amorphous oxide with a metal composition of In:Ga:Zn = 1:3:6, O atom (bonded to 1 In, 1 Ga and 1 Zn; 3.85 Å from the defect) at interstitial H (charge -1; as a hydroxyl; nearest metals Zn at 2.4 Å, Ga at 2.4 Å, Ga at 2.6 Å, Ga at 2.8 Å and Zn at 3.1 Å); HSE06 on r²SCAN geometries (remark: such values missed their lab check; a learned potential made the glass; metals trap two of the electrons, and in HSE06 such forms are almost never as stable as charge +1); C_Q(¹⁷O): 4.85 MHz
amorphous Ga-Zn oxide (Ga:Zn = 2:1), O atom (bonded to 2 Ga and 1 Zn at 1.81 to 1.94 Å), defect-free, quenched sample 5; r²SCAN with semicore states (remark: such values missed their lab check; a learned potential made the glass); C_Q(¹⁷O): 5.02 MHz
amorphous In-Ga-O with In:Ga = 1:2, O atom (bonded to 1 In and 3 Ga; 3.90 Å from the defect) at an O vacancy (charge 0; the missing O was bonded to 3 In and 1 Ga; nearest metals In at 1.7 Å, Ga at 2.1 Å, In at 2.3 Å, In at 2.4 Å and Ga at 3.0 Å); r2SCAN (remark: such values missed their lab check; a learned potential made the glass); C_Q(¹⁷O): 3.48 MHz; η (EFG): 0.35
amorphous oxide with a metal composition of In:Ga:Zn = 2:1:3, O atom (bonded to 4 Zn; 3.35 Å from the defect) at an O vacancy holding one H (charge +1; as H on metal; the missing O was bonded to 3 In and 1 Zn; nearest metals In at 2.0 Å, In at 2.1 Å, Zn at 2.5 Å, In at 2.6 Å and Zn at 3.2 Å); LAK on r²SCAN geometries (remark: such values missed their lab check; a learned potential made the glass); C_Q(¹⁷O): 1.59 MHz
amorphous In-Zn oxide (In:Zn = 5:1), O atom (bonded to 3 In at 2.07 to 2.12 Å), defect-free, quenched sample 7; LAK on r²SCAN geometries (remark: such values missed their lab check; a learned potential made the glass); C_Q(¹⁷O): 5.39 MHz
amorphous oxide with a metal composition of In:Ga:Zn = 1:4:1, O atom (bonded to 3 Ga; 2.43 Å from the defect) at interstitial H (charge -1; as H on metal; nearest metals Ga at 1.7 Å, Ga at 1.8 Å, Ga at 2.7 Å, Ga at 2.9 Å and Zn at 3.2 Å); HSE06 on r²SCAN geometries (remark: such values missed their lab check; a learned potential made the glass; usually not the lowest form at this charge); C_Q(¹⁷O): 5.81 MHz
amorphous oxide with a metal composition of In:Ga:Zn = 1:2:1, O atom (bonded to 2 Ga; to 1 In and 2 Ga without the defect; 1.99 Å from the defect) at interstitial H (charge -1; as a hydroxyl; nearest metals Zn at 2.5 Å, Ga at 2.5 Å, Ga at 2.6 Å, Zn at 2.9 Å and Ga at 3.1 Å); HSE06 on r²SCAN geometries (remark: such values missed their lab check; a learned potential made the glass; it may ionize in a larger cell; metals trap two of the electrons, and in HSE06 such forms are almost never as stable as charge +1; includes a lasting rearrangement of the glass); C_Q(¹⁷O): -6.25 MHz
amorphous Ga-Zn-O with Ga:Zn = 1:2, O atom (bonded to 4 Zn; 2.89 Å from the defect) at an O vacancy (charge 0; the missing O was bonded to 1 Ga and 3 Zn; nearest metals Zn at 1.4 Å, Ga at 1.7 Å, Zn at 2.5 Å, Zn at 2.7 Å and Zn at 2.8 Å); r2SCAN (remark: such values missed their lab check; a learned potential made the glass; the sign means little, as η is near 1); C_Q(¹⁷O): -2.74 MHz; η (EFG): 0.97
amorphous In-Zn-O with In:Zn = 1:3, O atom (bonded to 2 In and 2 Zn; 3.19 Å from the defect) at an O vacancy with one H 3.5 Å away (charge -1; as H on metal; the missing O was bonded to 1 In and 3 Zn; the metals nearest to the vacant site are Zn at 1.5 Å, Zn at 2.0 Å, Zn at 2.1 Å, In at 2.1 Å and In at 3.5 Å); r2SCAN (remark: such values missed their lab check; a learned potential made the glass; it may ionize in a larger cell; metals trap two of the electrons, and in HSE06 such forms are almost never as stable as charge +1); C_Q(¹⁷O): 2.91 MHz; η (EFG): 0.81
amorphous Ga-Zn-O with Ga:Zn = 5:1, O atom (bonded to 2 Ga and 1 Zn at 1.79 to 1.97 Å), defect-free quenched configuration #8; LAK on r²SCAN geometries (remark: such values missed their lab check; a learned potential made the glass); C_Q(¹⁷O): 5.30 MHz
amorphous Ga-Zn-O with Ga:Zn = 1:1, O atom (bonded to 2 Ga and 2 Zn; to 2 Ga and 1 Zn without the defect; 3.88 Å from the defect) at interstitial H (charge -1; as H on metal; nearest metals Zn at 1.7 Å, Zn at 1.7 Å, Zn at 3.2 Å, Ga at 3.3 Å and Ga at 3.3 Å); r2SCAN (remark: such values missed their lab check; a learned potential made the glass; usually not the lowest form at this charge); C_Q(¹⁷O): 4.63 MHz; η (EFG): 0.10
amorphous In-Ga-O with In:Ga = 1:1, O atom (bonded to 2 In and 1 Ga; to 2 In and 2 Ga without the defect; 3.01 Å from the defect) at interstitial H (charge +1; as a hydroxyl; nearest metals In at 2.5 Å, Ga at 2.7 Å, In at 2.7 Å, In at 2.8 Å and Ga at 2.9 Å); HSE06 on r²SCAN geometries (remark: such values missed their lab check; a learned potential made the glass); C_Q(¹⁷O): 3.06 MHz
amorphous oxide with a metal composition of In:Ga:Zn = 3:2:1, O atom (bonded to 3 In and 1 Ga at 1.92 to 2.24 Å), defect-free quenched configuration #5; r²SCAN with semicore states (remark: such values missed their lab check; a learned potential made the glass); C_Q(¹⁷O): -1.50 MHz
amorphous In-Zn-O with In:Zn = 1:2, O atom (bonded to 1 In and 3 Zn; 3.47 Å from the defect) at an O vacancy (charge 0; the missing O was bonded to 1 In and 3 Zn; nearest metals Zn at 1.7 Å, Zn at 1.8 Å, In at 2.2 Å, Zn at 2.7 Å and In at 3.0 Å); r2SCAN (remark: such values missed their lab check; a learned potential made the glass; it may ionize in a larger cell; includes a lasting rearrangement of the glass); C_Q(¹⁷O): -1.05 MHz; η (EFG): 0.35
amorphous In-Ga-Zn oxide (In:Ga:Zn = 10:1:1), O atom (bonded to 3 In and 1 Zn; 2.95 Å from the defect) at an O vacancy with one H 3.3 Å away (charge -1; as H on metal; the missing O was bonded to 2 Ga and 1 Zn; the metals nearest to the vacant site are Ga at 1.6 Å, In at 2.0 Å, Ga at 2.2 Å, Zn at 3.3 Å and In at 3.7 Å); r2SCAN (remark: such values missed their lab check; a learned potential made the glass; it may ionize in a larger cell; metals trap two of the electrons, and in HSE06 such forms are almost never as stable as charge +1; includes a lasting rearrangement of the glass); C_Q(¹⁷O): -1.33 MHz; η (EFG): 0.61
amorphous In-Ga oxide (In:Ga = 3:1), O atom (of a hydroxyl; neighbours Ga at 1.91 Å (which has 4 O), In at 2.23 Å (6 O); H at 0.995 Å; 1.0 Å from the defect) at interstitial H (charge -1; as a hydroxyl; nearest metals Ga at 2.3 Å, In at 2.7 Å, In at 2.8 Å, In at 2.9 Å and In at 3.1 Å); LAK on r²SCAN geometries (remark: such values missed their lab check; a learned potential made the glass; metals trap two of the electrons, and in HSE06 such forms are almost never as stable as charge +1; includes a lasting rearrangement of the glass; the sign means little, as η is near 1); C_Q(¹⁷O): -3.56 MHz; η (EFG): 0.83
amorphous-phase InGaZnO4, O atom (bonded to 1 In, 1 Ga and 2 Zn; 2.92 Å from the defect) at an O vacancy with one H 4.2 Å away (charge -1; as H on metal; the missing O was bonded to 2 In, 1 Ga and 1 Zn; the metals nearest to the vacant site are In at 1.6 Å, In at 2.0 Å, Zn at 2.2 Å, Ga at 3.3 Å and Ga at 3.4 Å); HSE06 on r²SCAN geometries (remark: such values missed their lab check; a learned potential made the glass; metals trap two of the electrons, and in HSE06 such forms are almost never as stable as charge +1); C_Q(¹⁷O): 2.16 MHz
amorphous In-Ga-O with In:Ga = 1:5, O atom (bonded to 3 Ga; 3.68 Å from the defect) at interstitial H (charge -1; as a hydroxyl; nearest metals Ga at 2.5 Å, Ga at 2.6 Å, Ga at 2.8 Å, Ga at 3.0 Å and Ga at 3.2 Å); HSE06 on r²SCAN geometries (remark: such values missed their lab check; a learned potential made the glass; metals trap two of the electrons, and in HSE06 such forms are almost never as stable as charge +1; includes a lasting rearrangement of the glass); C_Q(¹⁷O): 4.93 MHz
amorphous In-Ga-O with In:Ga = 2:1, O atom (bonded to 4 In; 3.20 Å from the defect) at interstitial H (charge -1; as a hydroxyl; nearest metals In at 2.5 Å, Ga at 2.6 Å, In at 2.6 Å, In at 2.7 Å and In at 3.3 Å); HSE06 on r²SCAN geometries (remark: such values missed their lab check; a learned potential made the glass; metals trap two of the electrons, and in HSE06 such forms are almost never as stable as charge +1); C_Q(¹⁷O): 4.56 MHz
amorphous In-Zn-O with In:Zn = 1:5, O atom (bonded to 4 Zn at 1.94 to 2.03 Å) (the higher in coupling of 2 such), defect-free quenched configuration #5; r²SCAN with semicore states (remark: such values missed their lab check; a learned potential made the glass); C_Q(¹⁷O): -0.96 MHz
amorphous Ga-Zn oxide (Ga:Zn = 1:5), O atom (of a hydroxyl; neighbours Zn at 1.99 Å (which has 4 O), Zn at 2.00 Å (5 O), Zn at 2.07 Å (5 O); H at 1.008 Å; 1.01 Å from the defect) at interstitial H (charge +1; as a hydroxyl; nearest metals Zn at 2.4 Å, Zn at 2.5 Å, Zn at 2.5 Å, Zn at 2.6 Å and Zn at 2.8 Å); r2SCAN (remark: such values missed their lab check; a learned potential made the glass; includes a lasting rearrangement of the glass); C_Q(¹⁷O): -3.81 MHz; η (EFG): 0.34
amorphous oxide with a metal composition of In:Ga:Zn = 1:3:2, O atom (bonded to 1 In and 2 Ga; 3.60 Å from the defect) at an O vacancy with one H 2.2 Å away (charge -1; as H on metal; the missing O was bonded to 3 Ga; the metals nearest to the vacant site are Ga at 1.6 Å, Ga at 1.6 Å, Ga at 2.5 Å, Ga at 3.2 Å and Ga at 3.3 Å); HSE06 on r²SCAN geometries (remark: such values missed their lab check; a learned potential made the glass; metals trap two of the electrons, and in HSE06 such forms are almost never as stable as charge +1); C_Q(¹⁷O): 5.26 MHz
amorphous In-Zn oxide (In:Zn = 2:1), O atom (bonded to 3 In; 3.09 Å from the defect) at an O vacancy holding one H (charge +1; as H on metal; the missing O was bonded to 4 In; nearest metals In at 2.1 Å, In at 2.2 Å, In at 2.4 Å, In at 2.8 Å and Zn at 3.7 Å); HSE06 on r²SCAN geometries (remark: such values missed their lab check; a learned potential made the glass; the structure isn't a minimum in HSE06); C_Q(¹⁷O): 4.76 MHz